α-cristobalite SiO2(101) with 4.9 single silanols per nm², C atom (in a molecule with no bond to the surface; bonded to 3 H and C; one of 2 alike) of intact adsorbed acetone, coverage 0.61 per nm² by r2SCAN on r2SCAN+rVV10 geometries -> Bader charge of C (ground state) -0.05 e, Bader charge of C (with the core hole, counting its charge) -1.15 e, adsorbate's gain of Bader electrons with the core hole (which overstates the charge transfer) 0.07
(2×1)-reconstructed Si(100) surface with each dimer atom capped by one Cl, C atom (in CH3AlCl; bonded to 3 H and Al) of reacted AlMe2Cl (split into CH3AlCl2 (with Cl from the slab, with no bond to the surface) and CH3 (on Si)), areal coverage of 0.85 per square nanometer by r2SCAN on r2SCAN+rVV10 geometries (remark: other products may be lower) -> Bader charge of C (ground state) -0.74 e, Bader charge of C (with the core hole, counting its charge) -1.40 e, adsorbate's gain of Bader electrons with the core hole (which overstates the charge transfer) 0.15
4H-carborundum, (P_{C}–H_{i}) defect complex, 4H polytype, charge 0, on the C site with 4 Si at 1.89 Å, atom: C with 4 Si at 1.86 to 1.89 Å, 2.3 Å from the defect by DFT-r2SCAN -> Bader charge of C (ground state) -2.72 e, change in the Bader charge of C (from the perfect crystal) 0.01 e
hydroxylated α-Al2O3(0001) surface with 15.3 bridging OH groups per nm², C atom (in C13H17HfO; bonded to 3 H and C; C-C 1.49 Å) of the adsorbed product of the step O-H* + Hf(MeCp)2Me(OMe) → O-Hf(MeCp)2(OMe)* + CH4, areal coverage of 0.73 per square nanometer by r2SCAN on r2SCAN+rVV10 geometries (remark: the product may have lower forms) -> Bader charge of C (ground state) 0.04 e, Bader charge of C (with the core hole, counting its charge) -1.11 e, adsorbate's gain of Bader electrons with the core hole (which overstates the charge transfer) 0.11